Simulation summary

According to r²SCAN, the (1 0 1) intermetallic CaHf2Rh3 surface (space group P4/mmm) (outermost layer a half layer of CaRh, subsurface Rh) has a γ_surf of 1.9 J/m2.
At the r²SCAN level, the (0 0 1) face of ZnTaO3 (zinc tantalum oxide) (space group P-1) (outermost layer O, subsurface TaO) shows a perpendicular relaxation of the outermost oxygen atoms away from the slab's central plane of -0.15 angstrom.